CaMgYZn [P4mm] was studied in SCAN+rVV10, where its average DOS within approximately ±0.2 eV of the Fermi level equals 0.767 states/eV per atom and its average electron speed at the Fermi level equals 3.235 10⁵ m/s.

Within LDA, FeCsS₂O₈ [P3̄, no. 147] (remark: not the ground state) is found to have a maximum spin magnetic moment on a single atom of 4.147 Bohr magnetons.

Neutral v_Ni (site 4 of 4) in Ni₉MnHf₂ [P4/mmm, no. 123] (48-atom host supercell) was studied in PBEsol, where its average DOS within approximately ±0.4 eV of the Fermi level equals 0.738 states/eV per atom, its DOS spin polarization near EF equals 19.39 %, its total spin moment per cell equals 16.9 Bohr magnetons and its maximum spin magnetic moment on a single atom equals 3.393 Bohr magnetons.

Within r2SCAN, the (010) face of Zn₅Pd [Amm2, no. 38] (7.0 Å slab) is found to have a mean nearest-neighbour distance of 2.535 Å, a film thickness t from the outermost nuclear positions of 6.164 Å and a minimum atomic pair distance r_min of 2.481 Å.

MoTa₂ZrS₈ [Pmm2, no. 25] was studied in rVV10 (remark: doubtful: two programs disagree under rVV10), where its net spin moment equals 0.08 μB per atom.

Within rVV10, a sheet of Ga4Se3S [Pmc21] (1 layer) (remark: doubtful) is found to have a conduction band minimum below the vacuum level of 4.36 eV.

Within HSEsol, the (001) face of Ga₂Ti [I4₁/amd, no. 141] (12.1 Å slab) is found to have a work function Φ of 4.14 eV.

Within r2SCAN+SOC, La_Ca in Pd₆YCa [P4/mmm, no. 123] (1 in every 4 substituted) is found to have an average DOS within approximately ±0.4 eV of the Fermi level of 0.603 states/eV per atom.

W_Ti in Ag₄Ti [C2/m, no. 12] (1 in every 6 substituted) was studied in r2SCAN, where its substitutional energy equals 3.46 eV.

The (101̄0) face of Cu₄Sc₃Si₂ [P6̄2m, no. 189] (11.0 Å slab) was studied in r2SCAN, where its work function Φ equals 3.52 eV.

Within rVV10, Sn₃TaS₄Se₄ [Pm, no. 6] is found to have a lowest zone-centre optic mode frequency (negative when imaginary) of 47.36 cm-1.

Within TM, the (110) face of AlIn₅As₃Sb₃ [Amm2, no. 38] (8.2 Å slab) is found to have a work function Φ of 4.12 eV.

La₄N₂SSe₂ [C2/m, no. 12] was studied in r2SCAN, where its minimum atomic pair distance r_min equals 2.199 Å.

Within HISS, Sc3Se2S [Immm] is found to have an average DOS within approximately ±0.2 eV of the Fermi level of 0.380 states/eV per atom.

S substituting for As (site 6 of 8) in InAl3B4As8 [Cm] (1 in 24) was studied in TM (remark: doubtful: it includes the strain energy of another functional's geometry), where its substitutional energy equals 0.74 eV.

The (010) face of CdCu₂GeS₃Te [Cm, no. 8] (4.0 Å slab) was studied in HSE06, where its calculated smallest valence-to-conduction band gap at the same k-point equals 2.392 eV.